With HSE06 hybrid DFT, we obtain for Au₂Cu₃InSn₆ in P3̄m1 a calculated Eg of 0.00 eV.

Calculations on the (110) surface plane of ZrTiC in C2/m (12.2 Å film) with vdW-DF-cx yield a vacuum work function of 2.48 eV.

With r2SCAN meta-GGA, we obtain for neutral Pt on the Rh site in Rh₂Pt in I4/mmm (27-atom cell, Pt-rich) a formation energy of -0.03 eV.

Calculations on a neutral Te vacancy (next to 3 Ba, 2 Ca and 1 Y) in Ba2CaYTe4 in P2/m (32-atom cell) with r2SCAN meta-GGA yield a density of states within about 0.4 eV of the Fermi energy of 0.369 states/eV per atom.